Within r²SCAN, Ni2IrZn [Cmmm] is found to have a N(EF) with SOC of 0.82 per eV per atom and an atomisation energy per atom including spin-orbit effects of 4.39 eV atom⁻¹. Within r²SCAN, Pd6PtIn [C2/m] is found to have a N(EF) with SOC of 1.00 per eV per atom. SrMg2Sn2 [P4/nmm] was studied in r²SCAN, where its N(EF) with SOC equals 0.18 per eV per atom. ZrTaCu2Ge4 [P4mm] was studied in r²SCAN, where its N(EF) with SOC equals 0.18 per eV per atom. Within r²SCAN, MgPtGa2 [Cmcm] is found to have a N(EF) with SOC of 0.31 per eV per atom. Within r²SCAN+rVV10, CsCu2OsCl8 [C2/m] is found to have a N(EF) with SOC of 0.40 per eV per atom. Hf4RuRh3 [P4/mmm] was studied in r²SCAN, where its N(EF) with SOC equals 0.78 per eV per atom and its atomisation energy per atom including spin-orbit effects equals 6.62 eV atom⁻¹. Th3Ir2Ge4 [C2/m] was studied in r²SCAN, where its N(EF) with SOC equals 0.32 per eV per atom. Within r²SCAN+rVV10, Cs8PaO6 [R-3] is found to have a N(EF) with SOC of 0.13 per eV per atom. Within r²SCAN, La2Au4Al3 [Cmce] is found to have a N(EF) with SOC of 0.48 per eV per atom. Within r²SCAN, Pt5Ge [C2/m] is found to have a N(EF) with SOC of 0.62 per eV per atom. Within r²SCAN, La2Rh4InSb3 [P-4m2] is found to have a N(EF) with SOC of 0.56 per eV per atom. La2Ni3AuGa4 [P-4m2] was studied in r²SCAN, where its N(EF) with SOC equals 0.72 per eV per atom. YHfAu4 [P4/mmm] was studied in r²SCAN, where its N(EF) with SOC equals 0.23 per eV per atom. Within r²SCAN, Ti2CrPtN [P4/mmm] is found to have a N(EF) with SOC of 0.52 per eV per atom and an atomisation energy per atom including spin-orbit effects of 5.66 eV atom⁻¹. Within r²SCAN, Mg14HfSb [Amm2] is found to have a N(EF) with SOC of 0.47 per eV per atom. Within r²SCAN, Hf4Ni3Pt [Pmm2] is found to have a N(EF) with SOC of 0.55 per eV per atom and an atomisation energy per atom including spin-orbit effects of 6.04 eV atom⁻¹. Ca3CoIn3Sn2 [P-62m] was studied in r²SCAN, where its N(EF) with SOC equals 0.24 per eV per atom. Sr2LaPtO6 [P21/c] was studied in r²SCAN, where its N(EF) with SOC equals 0.50 per eV per atom. Ta2NbSe2S4 [P3m1] was studied in r²SCAN+rVV10, where its N(EF) with SOC equals 0.43 per eV per atom. Within r²SCAN, LaIrAsO [P4/nmm] is found to have a N(EF) with SOC of 0.31 per eV per atom. WRhP2 [P63/mmc] was studied in r²SCAN, where its N(EF) with SOC equals 0.43 per eV per atom and its atomisation energy per atom including spin-orbit effects equals 5.44 eV atom⁻¹. Mn2CoSn3 [Cmmm] was studied in r²SCAN, where its N(EF) with SOC equals 0.57 per eV per atom. Within r²SCAN, Zr4NbTe4 [I4/m] is found to have a N(EF) with SOC of 0.47 per eV per atom.